Calculated properties

Within DFT-HSE06, interstitial Ti inside the layer in free-standing monolayer 1T-PtSe2 (remark: such sites, shapes and spins missed their lab check) is found to have a total magnetic moment (spin only) in charge state +2 of 0.0 Bohr magnetons, a separation between the Ti atom and its closest neighbour, Se, for q = +2 of 2.38 Å, a Ti Bader charge, charge state +2 of 1.71 e, a total magnetic moment (spin only) in charge state +1 of 1 Bohr magnetons, a separation between the Ti atom and its closest neighbour, Pt, for q = +1 of 2.36 Å and a Ti Bader charge, charge state +1 of 1.76 e.
Within r2SCAN on r2SCAN+rVV10 geometries, a C atom (in C9H24NO3Si, which has no bond to the surface; bonded to 3 H and C; one of 3 alike) of reacted (3-aminopropyl)triethoxysilane (turned into C9H24NO3Si (with H from the slab, with no bond to the surface)) on Ru(0001) with one fcc-bound H atom per top-layer Ru atom (coverage 0.63 per nm²) (remark: other products may be lower; the hole is probably overscreened in this small cell) is found to have a q_Bader(C) with the core hole (hole charge included) of -1.11 e and an increase in the adsorbate's Bader electron population with the core hole (an overestimate of the charge transfer) of 0.19.
Within PBE0-D3(BJ)/SMD//B3LYP-D4, the wet-chemical step in which aqueous OH⁻ breaks the Si-F bond on post-halogen-etch silicon (modeled as the cluster Si(SiH3)3-F) (6 further explicit waters, etchant at 1 mol/L, associative path) (remark: this method missed its lab check; in ωB97M-V/SMD it lies below a neighboring minimum, so is no barrier from that side) is found to have a Gibbs free energy difference ΔG at 25 °C of transition state 1 (Si-O formation accompanied by H transfer) with respect to the sum of the isolated reactants of 15.6 kJ mol⁻¹.
N on O's site next to N on O's site in bixbyite In2O3 [Ia-3] (in its lowest form at each charge) was studied in DFT-HSE06 (remark: the supercell may bias an open shell's anisotropy; not checked against measurements), where its biaxial strain coefficient of the defect formation energy ((001) plane, tensile positive), lowest value over all orientations, charge state +2, Fermi energy at the valence-band edge equals -143 meV/%, its maximum dE_f/dε over defect orientations for biaxial tensile strain in the (001) plane, q = +2, EF at the VBM equals 21 meV/%, its minimum ∂E_form/∂ε over orientations, uniaxial tension along [110] with lateral relaxation, charge state +2, Fermi level at Ev equals -48 meV/% and its maximum strain derivative of the defect formation energy over orientations, uniaxial tension along [110], charge state +2, Fermi level at the VBM equals 38 meV/%.
Within ωB97M-V//PBE0-D3(BJ), the gas-phase reaction HfCl2(NH2)2 → HfCl(NH2)2 + Cl (remark: not checked against measurements) is found to have a bond-breaking enthalpy at 298 K of 520.7 kJ mol⁻¹, a ΔG_rxn at 298 K and 1 bar of 481 kJ mol⁻¹, a ΔG_rxn at 500 K and 1 bar of 454 kJ mol⁻¹ and a ΔG_rxn at 700 K and 1 bar of 427 kJ mol⁻¹.
the gas-phase dissociative ionization e⁻ + Mo(NtBu)2(NMe2) → Mo(NtBu)(NMe2) + NtBu⁺ (rearranged) + 2 e⁻ was studied in r2SCAN-D4//ωB97X-D3(BJ) (remark: not checked against measurements), where its 0 K thermochemical limit for the reaction equals 10.64 eV.
An O atom (bonded to 2 In and 1 Ga; 3.20 Å from the defect) at interstitial H (charge +1; as a hydroxyl; nearest metals Ga at 2.4 Å, Zn at 2.5 Å, Zn at 2.6 Å, Zn at 3.1 Å and Ga at 3.2 Å) in amorphous In-Ga-Zn-O (In:Ga:Zn = 5:1:3) was studied in DFT-r2SCAN (remark: not checked against measurements; a learned potential made the glass; includes a lasting rearrangement of the glass; without the cell's charged background, about 0.2 eV higher per unit of positive charge; with the core hole its sign may differ), where its ΔEB(O 1s, initial state) with respect to the pristine-film O average equals 0.07 eV and its initial-state chemical shift of the O 1s XPS binding energy from the same atom's defect-free value equals 0.09 eV.
Within rev-vdW-DF2, the dissociation of adsorbed CH2C(C)O into adsorbed CHC(C)O and H on Mo(321) (remark: not checked against measurements) is found to have an energy change of the surface reaction, each species adsorbed on its own of -0.47 eV.
Within rev-vdW-DF2//r2SCAN+rVV10, tricarbonyl(trimethylenemethane)ruthenium adsorbed on amorphous TiO2 with 4.1 OH per nm² (1.46 nm² cell) (remark: not checked against measurements; one patch of a glass that a learned potential made) is found to have a molecular adsorption energy, E(surface + molecule) − E(surface) − E(molecule) of -0.67 eV.
Within LAK ΔSCF on r2SCAN geometries, an O atom (of a hydroxyl; neighbours Ga at 1.85 Å (which has 4 O), Ga at 2.01 Å (6 O); H at 1.006 Å; 1.01 Å from the defect) at interstitial H (charge -1; as a hydroxyl; nearest metals Ga at 2.2 Å, Ga at 2.5 Å, Ga at 2.7 Å, Zn at 2.8 Å and In at 3.0 Å) in amorphous InGaZnO4 (remark: a learned potential made the glass; metals trap two of the electrons, and in HSE06 such forms are almost never as stable as charge +1; includes a lasting rearrangement of the glass; without the cell's charged background, about 0.2 eV higher per unit of positive charge) is found to have a XPS chemical shift ΔEb of the O 1s level relative to its mean in the defect-free film of 0.31 eV.
ZrO2:Gd (Pca2₁, 6.25% cation-site substitution, 1.56% of O sites vacant for charge balance) ((111) film at -1% biaxial strain, one quasi-random Zr30Gd2O63 cell, lowest unconstrained path found for polarization reversal in 32 formula units) was studied in HSE06 on r2SCAN+rVV10 geometries (remark: not checked against measurements), where its ferroelectric switching barrier equals 16.2 meV per formula unit.
Within r2SCAN+rVV10, a free-standing (001) film of 2 cation layers cut from monoclinic (P21/c) Hf0.5Zr0.5O2 (Hf and Zr in alternate planes, in-plane lattice relaxed, with areas as cut, bare) (remark: not checked against measurements; the film left that phase as it relaxed, and what it became depends on the search) is found to have a mean d(M–O_2c) at the surface of 1.95 Å, an average Bader charge on surface O atoms bonded to 2 cations of -1.22 e, a mean d(M–O_4c) at the surface of 2.22 Å and an average Bader charge on surface O atoms bonded to 4 cations of -1.38 e.
the reaction CH2C(CH)NC(CH3)NC(CH2)CH2* → CH2C(CH2)NC(CH3)NCCH2* + CH* on Ni-terminated δ-Ni2Si(100) (axes b < a < c) was studied in r2SCAN+rVV10//rev-vdW-DF2 (remark: not checked against measurements), where its energy change of the surface reaction, each species adsorbed on its own equals 0.78 eV.
Au self-diffusion along the Σ11 (113)[1-10] symmetric tilt grain boundary in fcc Au was studied in DFT-r2SCAN (remark: this method missed its lab check), where its Em^vac along [1-10] for Au equals 0.16 eV and its Em^vac along [33-2] for Au equals 0.45 eV.
the reaction Mo(N(CH3)2)4* → Mo(N(CH3)2)3* + N(CH3)2* on Si-terminated tetragonal MoSi2(112) precovered with 3.6 N(CH3)2 per nm² (1.65 nm² cell) was studied in harmonic transition-state theory on r2SCAN+rVV10//rev-vdW-DF2 (remark: the same calculation in rev-vdW-DF2 missed its lab check on clean surfaces' barriers; DFT didn't follow the whole path; may be too fast, as any rise to the separated fragments isn't counted), where its log10 of the forward rate constant in s⁻¹ at 200 °C equals -14.3, its log10 of the forward rate constant in s⁻¹ at 300 °C equals -10.9, its log10 of the forward rate constant in s⁻¹ at 400 °C equals -8.4 and its log10 of the reactive uptake coefficient at 300 °C, excluding site blocking by the layer equals -22.8.
an adatom of H on free-standing monolayer WSe2 (2H) under 4% biaxial tension was studied in DFT-HSE06 (remark: depends on the cell's size; the same atoms are lower as another defect; not checked against measurements), where its binding energy of the free neutral atom to the sheet (positive if bound) equals 0.51 eV.